Computed values

Sc2Ag2Cu2InGa (P-4m2)
functional: DFT-HSE06
E_f: -0.34 eV/atom

C6H10INO2 (P-1), under 4 GPa
functional: rVV10
remark: doubtful
electron effective mass: 3.04 m_e

carbon dioxide (CO2) (Pa-3), under 6 GPa
functional: DFT (LDA)
electron effective mass: 0.90 m_e

Ag2HgSiSe2Te2 (Cm), Cm order with 50% unlike pairs
functional: TM
remark: doubtful: it includes the strain energy of another functional's geometry
E_f: -0.07 eV/atom

Ba5Sb2OTe (P4/mmm), on the lattice of Ba5Sb2OSe
functional: r²SCAN0
calculated band gap: 1.85 eV

Cd1 F6 Hf1 (P4/mmm), biaxially strained by -2.25% in the (001) plane
functional: SevenNet-0+D3(BJ) (machine-learned potential)
strain energy per atom: 14.96 meV per atom
⟨σ∥⟩ (tension positive): -5.373 GPa

Cs1 S2 Sc1 (P63/mmc), under 2 GPa
functional: DFT-HSE06
calculated smallest valence-to-conduction band gap at the same k-point: 3.634 eV

TaAu2 (Cmmm)
functional: SevenNet-0 (machine-learned potential)
remark: without LO-TO splitting
highest Γ-point phonon frequency: 147 cm-1